| crystal | space group | system | method | remark | result | expt. |
|---|---|---|---|---|---|---|
| orthorhombic YbAgIn2 | Cmcm | - | r2SCAN meta-GGA | - | crystal density 9.002 g/cm^3; mean NN distance 2.913 Å; cell length a 4.649 Å; average distance between Ag and its 9 nearest neighbours 2.986 Å | - |
| V7Co6 | - | (10-11) slab, about 8 Å thick, with Ni for the outermost Co | r2SCAN meta-GGA | doubtful: the cells may differ in a second way, such as a distortion that only some of them made, so their differences needn't come from the stated change | net spin moment 0.50 μB per atom | - |
| cubic LaScGa2 | Fm-3m | - | r2SCAN+SOC | doubtful: it includes the strain energy of another functional's geometry | ΔH_f -0.59 eV/atom | - |
| monoclinic V2Mo2C3 | C2/m | - | PET-MAD-S 1.6 (machine-learned potential) | - | bulk modulus 238 GPa | - |
| hexagonal MnCuGa | P6_3/mmc | Fe substituting for Cu (Fe_Cu), 1 in 12 | DFT (PBEsol) | doubtful | total spin magnetic moment of the cell 34.64 Bohr magnetons | - |
| rhombohedral Ti4C(10-11) surface | R-3m | 5.1 Å film | HSE06 hybrid DFT | - | calculated E_gap 0.00 eV | - |
| FeCoPt6Ni6 | Cm | - | SevenNet-0 (machine-learned potential) | - | ω_max(Γ) of the simulation cell 290.4 cm^-1; alloy formation enthalpy from the R3m parent compounds CoPt3Ni3 and FePt3Ni3 3.003 meV atom⁻¹ | - |
| cubic RuCoGa2(110) surface | Fm-3m | 6.2 Å film | HSE06 hybrid DFT | - | calculated E_gap 0.00 eV | - |
| rhombohedral LaPd2Ga(11-20) surface | R-3m | 4.4 Å film | r2SCAN meta-GGA | - | work function 3.74 eV | - |
| cubic BaSiF6(110) surface | Fm-3m | 12.1 Å film | DFT-LDA | - | IP 7.71 eV | - |
| trigonal CuMo15N16 | P3m1 | - | vdW-DF3-opt1 | - | D(E) averaged from about 0.4 eV below to about 0.4 eV above E_F 0.426 states/eV per atom | - |
| B2 VRu | Pm-3m | (110) surface, 10.5 Å film | HSE12s | - | calculated E_gap 0.00 eV | bulk VRu (CsCl type, Pm-3m): band gap = 0 eV (a metal, no gap) |
| tetragonal Sr3Ca4(001) surface | I4/mmm | 15.1 Å film | r2SCAN+rVV10 | - | surface energy per unit area 0.44 J m-2 | - |
| CaIn2Ir4Ge4 | - | (001) slab, about 13 Å thick (on the ordered crystal's own axes), with Pb for the outermost Ge | HSE06 hybrid DFT | - | calculated E_gap 0.00 eV | - |
| trigonal MnRh3Ga2 | P-3m1 | - | SevenNet-0 (machine-learned potential) | - | single-crystal elastic constant C44 30.07 GPa; Poisson's ratio from the Hill-averaged bulk and shear moduli 0.428; longitudinal wave velocity of the polycrystalline aggregate 4.652 km s⁻¹; polycrystalline shear wave velocity 1.650 km s⁻¹; Debye temperature from elastic constants 231.0 K | - |
| monoclinic EuNbO4 | C2/c | Ti substituting for Eu (Ti_Eu), 1 in 4 | HSE06 hybrid DFT | doubtful: it includes the strain energy of another functional's geometry | substitution energy E_sub 2.06 eV | - |